* Ta3Ti3BSi2 (P31m), 2 + 2 superlattice: DFT-PBE theoretical band gap 0.0 eV
* ordered W$_{0.5}$Mo$_{0.5}$Se$_2$ (P$\bar{6}$m2, #187): SCAN (remark: doubtful: it includes the strain energy of another functional's geometry) enthalpy of formation -0.6 eV/atom
* Bi$_2$Te$_2$S, atomically thin sheet: r2SCAN+rVV10 E$_{vac}$ − E$_{VBM}$ 5.7 eV
* NiPdAgSn (P4/mmm, #123), superlattice, 2/2 stacking: DFT-PBEsol mass density 10.69 g/cm3, mean nearest-neighbour distance 2.687 Å, a 4.334 Å, lattice parameter c 12.95 Å, avg. distance from Ni to its 8 NNs 2.639 Å, avg. distance from Pd to its 8 NNs 2.774 Å